First-principles data

amorphous Y0.7Al0.3O1.29N0.14/4H-SiC was studied in r2SCAN with hybrid band edges (remark: a learned potential made the glass), where its E_v(4H-SiC) - E_v(Y0.7Al0.3O1.29N0.14) equals 1.531 eV.

Within r2SCAN+rVV10, Pb(001)/ZnO(10−10) (remark: this method failed a lab check: a work of adhesion's change between two substrates) is found to have an interfacial cleavage energy of 0.77 J m⁻², a work of adhesion W_ad (at most 2γ_metal) of 0.77 J m⁻² and a contact angle of 49 deg.

Within r2SCAN+rVV10 with HSE06 band edges, CoAl(110)/Zr-terminated CaZrO3(010) is found to have an n-type barrier height of 1.95 eV.

a Hg0.3125Cd0.6875S/ZnS0.25Te0.75 heterostructure, pseudomorphic on InP(001) was studied in HSE06 with spin–orbit coupling, where its E_c(ZnS0.25Te0.75) - E_c(Hg0.3125Cd0.6875S) equals 1.303 eV, its E_v(Hg0.3125Cd0.6875S) - E_v(ZnS0.25Te0.75) equals -0.956 eV, its calculated energy gap of Hg0.3125Cd0.6875S equals 1.474 eV and its calculated energy gap of ZnS0.25Te0.75 equals 1.821 eV.

Within r2SCAN+rVV10, a P6_3/mmc La(0001)/R-3m KTbS2(10-14) stack (remark: this method failed a lab check: work of separation) is found to have a work of separation (WoS) of 0.87 J m⁻².

Within r²SCAN, crystalline HfN on amorphous ZrO2 with 7 O/nm² between them (remark: a learned potential made the glass) is found to have a vacuum work function of the separated metal slab of 5.485 eV.

P63mc AlN(11-20) on Im-3m Ta(100) was studied in r2SCAN+rVV10 (remark: this method missed its lab check), where its normal component of the film's electronic dielectric tensor equals 4.20.

a Fm-3m SrF2(111)/1L MoTe2 stack was studied in r2SCAN+rVV10 (remark: this method missed its lab check), where its out-of-plane static permittivity of the film's bulk crystal equals 6.49 and its bulk high-frequency dielectric constant of the film material along the film normal equals 2.18.

Within r2SCAN+rVV10, a Fm-3m Ir(100)/I4/mmm Ba2PbO4(001) stack (remark: this method failed a lab check: work of separation) is found to have a work of separation (WoS) of 1.72 J m⁻².

Within r2SCAN with HSE06 band edges, ScPd2Ga/O-terminated diamond(001) (remark: this method failed its lab check) is found to have an n-type barrier height of 3.34 eV and a p-type barrier height of 1.96 eV.

an In0.5Al0.5P/GaAs0.9375P0.0625 heterostructure, pseudomorphic on GaAs(001) was studied in HSE06 with spin–orbit coupling, where its E_c(GaAs0.9375P0.0625) - E_c(In0.5Al0.5P) equals -0.105 eV, its E_v(In0.5Al0.5P) - E_v(GaAs0.9375P0.0625) equals -0.740 eV, its calculated energy gap of In0.5Al0.5P equals 2.199 eV and its calculated energy gap of GaAs0.9375P0.0625 equals 1.354 eV.

Within r2SCAN+rVV10 with HSE06 band edges, Pna21 MgGeN2(120) on I41/a CaMoO4(101) is found to have an E_v(MgGeN2) - E_v(CaMoO4) of 2.14 eV and an E_c(MgGeN2) - E_c(CaMoO4) of 1.49 eV.

Tl(0001)/La-terminated La2SiO5(010) was studied in r2SCAN+rVV10 with HSE06 band edges, where its n-type barrier height equals 2.27 eV.

a P4/mmm SrNb4O6(001)/P6/mmm YSi2(10-10) stack was studied in r2SCAN+rVV10, where its work of separation (WoS) equals 1.31 J m⁻², its d_min (film–substrate) equals 2.32 Å and its work function of SrNb4O6 minus that of YSi2 equals -1.80 eV.

Within r2SCAN+rVV10, a Fd-3m C(110)/P4_2/mnm RuO2(100) stack, which rearranged (remark: an idealized interface; this method failed its lab check) is found to have a clamped-ion inverse interface capacitance of -3.9 m²/F and an EOT increase with ions held fixed of -1.3 Å.

Within r2SCAN+rVV10 with HSE06 band edges, P2_1/m V2O5(001) on top of I4_1/amd TbPO4(100) (remark: 4f levels left out) is found to have an E_v(V2O5) - E_v(TbPO4) of -1.46 eV and an E_c(V2O5) - E_c(TbPO4) of -6.54 eV.